Computed values

HSE06 at r2SCAN's lattice predicts that Si on Hf's site next to a vacancy of Zr in HfZrO4 [Pc] (polar orthorhombic phase, Hf and Zr in alternate (001) planes, charge -4, C1 symmetry, local vibrational mode: the 3rd highest of 4, mostly of atoms other than the defect's Si) (remark: its lab check passed, but had no case like this) has a mode frequency (harmonic) of 841 cm^-1. r²SCAN gives an O atom (bonded to 1 In and 3 Ga; 2.63 Å from the defect) at interstitial H (charge -1; as a hydroxyl; nearest metals Ga at 2.5 Å, In at 2.5 Å, Ga at 2.6 Å, Ga at 3.0 Å and Ga at 3.0 Å) in amorphous indium gallium zinc oxide with an atomic ratio of In:Ga:Zn = 2:3:1 (remark: such values missed their lab check; a learned potential made the glass; it may ionize in a larger cell; metals trap two of the electrons, and in HSE06 such forms are almost never as stable as charge +1) an oxygen-17 quadrupolar coupling C_Q of 3.52 MHz and a quadrupolar asymmetry parameter η_Q of 0.82. harmonic transition-state theory on r2SCAN+rVV10//rev-vdW-DF2 gives the reaction Ni(CH3N(CH3)CH2C(CH3)O)(dmap)* → Ni(dmap)* + CH3N(CH3)CH2C(CH3)O* on Si-terminated NiSi2(111) (dmap: 1-dimethylamino-2-propoxide) (remark: the same calculation in rev-vdW-DF2 missed its lab check on barriers) a lg(k_fwd/s⁻¹) at 200 °C of 8.2, a lg(k_fwd/s⁻¹) at 300 °C of 9.0, a lg(k_fwd/s⁻¹) at 400 °C of 9.6 and a log10 of the reverse rate constant in s⁻¹ at 300 °C, per site at unit coverages of -2.1. LAK on r2SCAN geometries predicts that an O atom (bonded to 4 In; 3.58 Å from the defect) at interstitial H (charge -1; as H on metal; nearest metals In at 1.9 Å, In at 2.0 Å, In at 2.9 Å, In at 3.1 Å and In at 3.1 Å) in a-In₂O₃ (remark: such values missed their lab check; a learned potential made the glass; usually not the lowest form at this charge) has an oxygen-17 quadrupolar coupling C_Q of 2.56 MHz. r²SCAN predicts that a Si–C defect pair (Si_C–Cᵢ) in 4H-silicon carbide [P6₃mc] (4H polytype, charge 0, C1 symmetry, local vibrational mode: the 2nd highest of 3) (remark: may lie within the host's longitudinal optical band) has a ¹²C→¹³C isotope shift of the harmonic frequency for the defect's C atom of -18.5 cm^-1 and a ¹²C→¹³C isotope shift of the harmonic frequency for one C atom 1.48 Å from the defect's C of -12.0 cm^-1. HSE06 predicts that LaPt [Cmcm] (r2SCAN structure, axes a < c < b) has a Sharvin conductance per unit area through the (001) plane of 0.763 ×10¹⁵ S/m², a Sharvin conductance per unit area through the (100) plane of 0.595 ×10¹⁵ S/m², a Sharvin conductance per unit area through the (010) plane of 0.515 ×10¹⁵ S/m², a Sharvin conductance per unit area through the (110) plane of 0.605 ×10¹⁵ S/m², a Sharvin conductance per unit area through the (101) plane of 0.714 ×10¹⁵ S/m² and a Sharvin conductance per unit area through the (011) plane of 0.730 ×10¹⁵ S/m². r2SCAN-D4//ωB97X-D3(BJ) gives the gas-phase dissociative electron attachment e⁻ + Zn(OiPr)2 → Zn(OiPr) + OiPr⁻ (remark: not checked against measurements) a thermodynamic threshold (T = 0 K) of 1.81 eV. r2SCAN+rVV10 gives a free-standing (11-20) film of 10 cation layers cut from wurtzite (P63mc) ZnO (with 1 HCl taken up on each face per 29 Å² cell) (remark: not checked against measurements) a surface excess stress parallel to the cell edge of length 5.20 Å (positive values indicate tension) of -0.39 N/m, a surface stress in the in-plane direction orthogonal to the 5.20 Å edge of the surface cell (positive values tensile) of -0.55 N/m and an abs. shear surface stress (along the 5.20 Å cell axis) of 0.01 N/m. r2SCAN+rVV10 predicts that a C atom (in CH3; bonded to 3 H, and to 3 Co of the surface; one of 2 alike) of reacted GaMe3 (split into CH3Ga (on Co) and 2 × CH3 (on Co)) on uncovered (0001) face of cobalt (surface concentration Γ = 1.19 nm⁻²) (remark: other products may be lower) has a length of the C–H bond of 1.11 Å, a shortest C–Co bond length to the surface of 2.16 Å, a d_max(C–Co) to the surface of 2.17 Å and a perpendicular height above the outermost heavy atom of the adsorbate-free substrate of 1.7 Å. r²SCAN predicts that an O atom (bonded to 1 In, 2 Ga and 1 Zn; 2.73 Å from the defect) at an O vacancy holding two H (charge 0; as two H on metals; the missing O was bonded to 2 In, 1 Ga and 1 Zn; nearest metals Ga at 1.7 Å, Zn at 2.0 Å, In at 2.2 Å, In at 2.6 Å and Zn at 3.3 Å) in amorphous InGaZnO₄ generated with a cooling rate of 3 K/ps (remark: such values missed their lab check; a learned potential made the glass; the sign means little, as η is near 1) has an oxygen-17 quadrupolar coupling C_Q of -2.39 MHz and a quadrupolar asymmetry parameter η_Q of 0.96. HSE06 (partly with r2SCAN force constants) + T-matrix and Boltzmann transport predicts that In-site Mg in InP (indium phosphide) (defect charge -1, concentration 1e20 cm⁻³, carrier-phonon scattering not included) (remark: the same calculation in r2SCAN missed its lab check on dopants that give free carriers; the change in the bonds probably reaches beyond the atoms calculated) has a mean phonon-defect scattering rate τ⁻¹ at 0.5 THz from the mass perturbation V_M alone of 0.027 ns⁻¹, a mean phonon-defect scattering rate τ⁻¹ at 1 THz from the mass perturbation V_M alone of 0.48 ns⁻¹, a mean phonon-defect scattering rate τ⁻¹ at 1.5 THz from the mass perturbation V_M alone of 2.9 ns⁻¹, a mean phonon-defect scattering rate τ⁻¹ at 2 THz from the mass perturbation V_M alone of 13 ns⁻¹ and a mean phonon-defect scattering rate τ⁻¹ at 3 THz from the mass perturbation V_M alone of 73 ns⁻¹. RPBE//rev-vdW-DF2 gives Mo(PF₂)(PF₃)₃* dissociation into Mo(PF₃)₃* and PF₂* on Mo(110) (remark: this method puts whole depositions too far uphill) a ΔE_r (each adsorbed species calculated separately) of -0.40 eV. ωB97M-V//ωB97X-D3(BJ) predicts that the entrance-channel complex of the gas-phase MoOCl₄ + H₂O₂ → MoO(OOH)Cl₃ + HCl protolysis (singlet spin state) (remark: not checked against measurements) has a relative enthalpy at 298 K (vs. separated reactants) of -55.2 kJ mol⁻¹. PBE0-D3(BJ)//ωB97X-D3(BJ) gives the gas-phase abstraction Ru(C2H5)Cp(CO)2 + OH → Ru(CH3CH)Cp(CO)2 + H2O (remark: the same calculation in ωB97M-V missed its lab check on transition metals' reaction enthalpies) a ΔH_rxn at 298 K of -89.8 kJ mol⁻¹. r2SCAN+rVV10//rev-vdW-DF2 gives OSiO* → SiO* + O* on Ir(111) (remark: not checked against measurements) a ΔE_r (each adsorbed species calculated separately) of 0.31 eV. rev-vdW-DF2 predicts that In substituting for one Si atom at a depth of 4.4 Å in Si-terminated tetragonal MoSi₂(112) has a perpendicular height of indium measured from the outermost atoms of the clean surface of -4.28 Å, a displacement Δr of In from its nominal lattice site of 0.09 Å, a d_min(In–Si) of 2.67 Å, a d_min(In–Mo) of 2.69 Å, a q_Bader(In) of 0.23 e and a maximum host-atom displacement Δr_max of 0.18 Å.